compound & space group & case & method & remark & calculated band gap [eV] & experiment \\
\hline
CaCeFe$_2$O$_6$ & No. 155 & - & GGA-PBEsol & - & 0.00 & - \\
GaIn$_3$SSe$_3$ & No. 156 & - & HSE06@PBE & - & 1.11 & - \\
Mo$_2$S$_3$Te & No. 8 & +2% [001] uniaxial strain & DFT-LDA & - & 0.51 & - \\
rock-salt SnTe & Fm-3m & - & HSE & doubtful: the step to a band edge, which was taken from another method's bands, may not hold here & 0.00 & band gap 0.18 eV \\
B$_7$P$_8$Sb & No. 25 & - & TPSS & - & 0.00 & - \\
Ga2AlP2As & P3m1 & -2% uniaxial strain along [1-100] & GGA-PBEsol & - & 1.14 & - \\
CNNbTa & No. 156 & at p = 7.5 GPa & PW91 & - & 0.00 & - \\
HfSiO$_4$ (hafnium orthosilicate) & No. 46 & at p = 3 GPa & GGA-PBE & - & 4.33 & HfSiO4 (amorphous) at ambient pressure: band gap 6.0 eV \\